Simulation summary

bare ruthenium(0001), reaction HfCp(NMe2)3 → C11H22HfN3* + H* (by C-H scission; HfCp(NMe2)3 = (cyclopentadienyl)tris(dimethylamido)hafnium) at a full inhibitor layer of isopropanol (bound by iPrOH → C3H7O* + ½ H2; 3.8 per nm²), in-plane cell area 1.57 nm², pressure of the gas 10 Pa
functional: transition-state theory on optB88-vdW//r2SCAN+rVV10
remark: not checked against measurements; the inhibitors move aside, over an unknown barrier; with estimated vibrations
Arrhenius activation energy of the reaction from the adsorbed state (250 °C): 1.26 eV
log10 of the rate constant of the reaction from the adsorbed state in s⁻¹ (250 °C): -3.8
log10 of the reverse rate constant in s⁻¹ (250 °C): 6.8
log10 of the reaction probability per collision (250 °C): -16.1

Si(100)-2×1 surface saturated with H–Si–Si–OH dimers, all oriented the same way within a row, surface O atom (bonded to 2 H and Si; donating an H bond to O; level with the adsorbate-free surface's top heavy atom) beside reacted HBr (split into Br (with no bond to the surface) and H (on O)), θ = 0.85 nm⁻²
functional: r2SCAN+rVV10
remark: other products may be lower
shortest bond length O-H: 0.98 Å
longest bond length O-H: 1.13 Å
bond length O-Si: 1.77 Å
hydrogen-bond length from H to its acceptor (donated to O): 2.06 Å

gas-phase dissociative ionization e⁻ + BCl2(SMe) → BCl(SMe) + Cl⁺ + 2 e⁻
functional: PBE0-D3(BJ)//ωB97X-D3(BJ)
remark: not checked against measurements
thermochemical threshold energy at 0 K: 17.96 eV

polar orthorhombic Hf0.5Zr0.5O2 (space group 29) with cation-site Ga at 6.25% and compensating O vacancies on 1.56% of the O sublattice, (001)-oriented film, ε = -3% (biaxial), one Hf15Zr15Ga2O63 special quasirandom structure, monodomain, x1 along the long cell axis, x3 along P referenced to fluorite
functional: GGA-PBEsol
remark: not checked against measurements; functionals disagree widely
piezoelectric constant e33: 0.13 C/m²

non-crystalline InGaZnO4 carrying 6.9 OH per nm² of surface, In atom (bonded to 3 C, and to O of the surface) of intact adsorbed InEt3, θ = 0.86 nm⁻²
functional: HSE06 ΔSCF on r2SCAN+rVV10 geometries
remark: its lab check passed, but had no case like this; one small patch, and a learned potential made the glass; the surface is metastable, as it has a lower form; its calibration, in a metal, may not carry over
core-level In 3d5/2 binding energy (from the vacuum level of the adsorbate-free surface, calibrated to one measured line): 448.40 eV

wurtzite GaN, lithium at the gallium position, charge 0, Cs but nearly C3v symmetry, local vibrational mode: the highest of 5, mainly a stretch of N-Li, in a phonon gap
functional: r2SCAN meta-GGA
remark: its lab check passed, but had no case like this
harmonic wavenumber: 486 cm-1
harmonic wavenumber (⁶Li in place of ⁷Li at the defect's Li): 493 cm-1
harmonic wavenumber (¹⁵N in place of ¹⁴N at an N 1.99 Å from the defect's Li): 477 cm-1

intermetallic IrAl (Pm-3m, cubic), one S atom captured by the Al monovacancy
functional: RPBE on rescaled r2SCAN geometries
remark: not checked against measurements; the real crystal is probably full of vacancies, unlike this ideal one; the small cell strains the interstitial, raising its energy
log10 of the vacancies per host atom needed to trap half of the S (100 °C): -41.9
log10 of the vacancies per host atom needed to trap half of the S (400 °C): -23.7
log10 of the vacancies per host atom needed to trap half of the S (800 °C): -15.3

hydroxyl-terminated α-Al2O3(0001) at a bridging OH coverage of 15.3 nm⁻², surface O atom (bonded to 2 Al, and to Al of the adsorbate; accepting an H bond from O; level with the adsorbate-free surface's top heavy atom) beside the adsorbed product of the step O-AlMe2* + O3 → O-AlMe(OOOMe)* (earlier: AlMe3 monomer binds at O-H and loses Me as CH4), θ = 0.73 nm⁻²
functional: PBEsol ΔSCF on r2SCAN+rVV10 geometries
remark: its lab check passed, but had no case like this; the product may have lower forms
core-level O 1s binding energy (from the vacuum level of the adsorbate-free surface, calibrated to one measured line): 534.04 eV
core-level O 1s binding-energy shift (relative to the substrate's own line): -0.30 eV

O vacancy in the vicinity of the a-InGa3Zn2O8/a-Al2O3 interface, 5.2 Å into the amorphous Al2O3 from interface 1, total charge +2, reaction: H in the O vacancy + H on a nearby anion → the vacancy + H2
functional: HISS
remark: one path at one site in one model; the H2 is bound to the site; the reactants have a lower arrangement; not checked against measurements
forward barrier: 1.20 eV

diamond-cubic Ge, molybdenum substitutional
functional: r2SCAN with HSE06 band edges
remark: an unsure finite-size correction; spin-orbit coupling matters here, and is left out; less sure for a partly filled d or f shell; a charge may not be stable; this method missed its lab check
transition level above valence band (0/-1): 0.68 eV
transition level below conduction band (0/-1): 0.08 eV

monoclinic HfO2, cobalt at the hafnium position, charge -2, spin 3/2, about C1 symmetry, nucleus: O with 2 Hf at 1.97 to 2.06 Å and 1 Co at 2.06 Å, 2.06 Å from the atom with the most spin
functional: HSE06 hybrid DFT
principal ¹⁷O hyperfine value (smallest in size): -9.88 MHz
principal ¹⁷O hyperfine value (middle in size): -11.2 MHz
principal ¹⁷O hyperfine value (largest in size): -17.7 MHz
core-polarization part of the isotropic ¹⁷O hyperfine coupling: 1.58 MHz

a-InGaO (In:Ga = 1:1), Ga atom (bonded to 6 O at 1.88 to 2.17 Å), pristine, quenched model 3
functional: r2SCAN with semicore states
remark: such values missed their lab check; a learned potential made the glass
quadrupole coupling C_Q of ⁷¹Ga: 25.2 MHz

elementary step Mo(NH)Cl3* + H* → Mo(NH)Cl2* + HCl* on β-Mo2N(001) with mixed Mo/N termination
functional: RPBE//rev-vdW-DF2
remark: the program warned about an electronic state; the saddle is mainly another motion than the bond's breaking
activation barrier from the separately adsorbed reactants: 2.47 eV

interstitial H near the Al2O3/Al0.25Ga0.75N(0001) interface, 1.4 Å into the amorphous Al2O3 from interface 1, the Ga face, (0001), of Al0.25Ga0.75N against Al2O3, bonded to 1 H at charge +1, bonded to 1 Al + 1 Ga at charge -1, Fermi level at the VBM of Al0.25Ga0.75N, against H2 molecules
functional: HISS
remark: one site in one model; the defect moves or rebonds away from this site; not checked against measurements
formation energy (charge +1): -2.13 eV
formation energy (charge 0): 1.58 eV

a-GaZnO (Ga:Zn = 1:2), O atom (bonded to 4 Zn; 3.46 Å from the defect) at an O vacancy holding two H (charge +2; as one H on metal and a hydroxyl; the missing O was bonded to 1 Ga and 3 Zn; nearest metals Ga at 1.9 Å, Zn at 1.9 Å, Zn at 2.1 Å, Zn at 2.8 Å and Zn at 3.3 Å)
functional: r2SCAN meta-GGA
remark: such values missed their lab check; a learned potential made the glass
quadrupole coupling C_Q of ¹⁷O: 4.63 MHz
field-gradient asymmetry η: 0.10

the gas-phase dissociative electron attachment e⁻ + Hdmae → NMe2⁻ + CH2CH2OH, parent molecule: 2-dimethylaminoethanol
functional: B2GP-PLYP-D3(BJ)//ωB97X-D3(BJ)
remark: not checked against measurements
thermochemical threshold energy at 0 K: 2.86 eV

amorphous 3:2:1 indium-gallium-zinc oxide, 12 O atoms (those within 4 Å of the defect) at an O vacancy (charge 0; the missing O was bonded to 2 In and 2 Ga; nearest metals In at 2.1 Å, In at 2.1 Å, Ga at 2.1 Å, Ga at 2.4 Å and In at 3.5 Å)
functional: r2SCAN meta-GGA
remark: not checked against measurements; a learned potential made the glass
mean initial-state O 1s binding-energy shift (relative to the same atoms without the defect): 0.00 eV

a-InZnO (In:Zn = 1:1), O atom (of a hydroxyl; neighbours Zn at 2.06 Å (which has 4 O), In at 2.28 Å (6 O), In at 2.29 Å (6 O); H at 0.972 Å; 0.97 Å from the defect) at interstitial H (charge +1; as a hydroxyl; nearest metals Zn at 2.5 Å, In at 2.6 Å, In at 2.6 Å, Zn at 2.6 Å and Zn at 2.9 Å), 1 eV broadening, energies calibrated against the measured ZnO peak
functional: LAK with a full core hole on r2SCAN geometries
remark: such values missed their lab check; a learned potential made the glass; includes a lasting rearrangement of the glass
onset of the O K-edge absorption (where the cross-section reaches 0.25 Mb): 533.60 eV
centroid of the O K-edge absorption (over 528 to 548 eV): 539.12 eV
peak energy of the O K-edge absorption (1st of 2 peaks): 535.4 eV
peak energy of the O K-edge absorption (2nd of 2 peaks): 539.0 eV

bare, unpassivated (110) RuAl, surface Ru atom (bonded to 6 Al and 4 Ru, and to C and Mg of the adsorbate; 0.2 Å above the adsorbate-free surface's top heavy atom; one of 2 alike) beside intact adsorbed MgCp2, θ = 1.00 nm⁻²
functional: r2SCAN on r2SCAN+rVV10 geometries
remark: partly dissociated, with a bond stretched by over 18%; at best metastable, as a reacted form is lower
Bader charge of Ru (ground state): -1.70 e
Bader charge of Ru (with the core hole, counting its charge): -1.53 e

monoclinic HfO2(001) film with Ti3AlC(001) top and bottom electrodes, Ti atom (bonded to 1 C at 2.10 Å, 1 O at 2.54 Å, 3 Al at 2.82 to 2.91 Å and 1 Hf at 3.27 Å; in the electrode's outer plane) in a stack
functional: r2SCAN ΔSCF
remark: atoms' shifts narrowly missed their lab check; one small model of the interface; the stack's own moments are left out
core-level Ti 2p3/2 binding energy (from the Fermi level, calibrated to one measured line): 454.40 eV
core-level Ti 2p binding-energy shift (relative to the mean line inside the electrode): 0.22 eV

indium aluminum nitride InAl7N8 (Cm, monoclinic), erbium at the indium position, ordered phase of the alloy
functional: r2SCAN meta-GGA
distance from the Er atom to its nearest neighbour, N (charge +1): 2.11 Å
displacement of the Er atom from the lattice site (charge +1): 0.14 Å
distance from the Er atom to its nearest neighbour, N (charge 0): 2.12 Å
displacement of the Er atom from the lattice site (charge 0): 0.04 Å

amorphous SiO2 with 4.1 OH per nm², reaction O-H* + O-SiMe2(NMe2)* → (O)2SiMe2* + HNMe2 (later ligand exchange; following O-H* + SiMe2(NMe2)2 → O-SiMe2(NMe2)* + HNMe2; the grafted Si is bonded to one O of the surface), 1.45 nm² cell
functional: r2SCAN+rVV10
remark: this method missed its lab check on barriers; a lower path may exist; one patch of a glass that a learned potential made
activation barrier: 0.82 eV
reverse barrier (from the adsorbed products): 0.94 eV

the reaction Ti(CH3CH(CH2)CH3)I3* → Ti(CH3C(CH2)CH3)I3* + H* on Al-terminated γ-TiAl(110)
functional: rev-vdW-DF2
remark: this method puts whole depositions too far uphill
reaction energy (each species adsorbed separately): 0.16 eV

β-Si3N4 (P63/m), Si on N's site next to a vacancy of N, on the N site with 3 Si neighbours at a mean 1.73 Å and the N site with 3 Si neighbours at a mean 1.74 Å, net spin 0 μB at charge +2 and 1 μB at charge +1, in a metastable form at charge +2
functional: DD-r2SCAN
transition level above valence band (+2/+1): 1.96 eV
transition level below conduction band (+2/+1): 4.99 eV